Task: estimate the DFT-r2SCAN result for Hf$_3$Ni$_2$CuZn$_3$ (space group P$\bar{6}$2m).
Answer: states at the Fermi level per eV per atom of its element (Hf 5d) 0.96, states at the Fermi level per eV per atom of its element (Ni 3d) 0.36, states at the Fermi level per eV per atom of its element (Cu 3d) 0.10 and states at the Fermi level per eV per atom of its element (Zn 3d) 0.014

Q: What does DFT-r2SCAN give for SrAu2Sb (space group Cmcm)?
A: The electrons per atom (filled shells, Au 5d) is 9.8, the band centre from the Fermi level (filled shells, Au 5d) is -4.28 eV, the electrons per atom (filled shells, Sb 5s) is 1.8, the band centre from the Fermi level (filled shells, Sb 5s) is -9.26 eV, the electrons per atom (filled shells, Sb 5p) is 4.0 and the band centre from the Fermi level (filled shells, Sb 5p) is -2.86 eV.

Q: What does DFT-r2SCAN give for BaY$_2$F$_8$ (space group I$\bar{4}$2m)?
A: The electron density of states mass is 0.56 m_e, the effective density of conduction states at 300 K is 1.1e+19 per cm³, the distance to the next conduction band is 1.06 eV, the hole density of states mass is 36 m_e, the effective density of valence states at 300 K is 5.5e+21 per cm³ and the distance to the next valence band is 0.00 eV.

Task: estimate the r2SCAN+U result for CaNiRuO$_6$ (space group C2).
Answer: volume 11.9 Å³ per atom

Task: estimate the DFT-r2SCAN result for CaFePN (space group P4/nmm).
Answer: net magnetic moment 0.36 μB per atom

Task: estimate the r2SCAN shifted to the HSE06 gap result for BaGaF5 (space group C2/c).
Answer: refractive index at long wavelengths 1.43, electronic permittivity 2.03, refractive index at 589 nm 1.43, birefringence at long wavelengths 0.001, birefringence at 589 nm 0.001 and Abbe number 95

Q: What does DFT-r2SCAN give for MgZnGa2 (space group P4/mmm)?
A: The reflectance (450 nm) is 86 %, the reflectance (550 nm) is 86 %, the reflectance (633 nm) is 84 % and the reflectance (650 nm) is 85 %.

Task: estimate the r2SCAN+rVV10 result for C$_8$H$_7$Br$_3$N$_2$O$_3$ (space group P$\bar{1}$).
Answer: mean electron effective mass 4.20 electron masses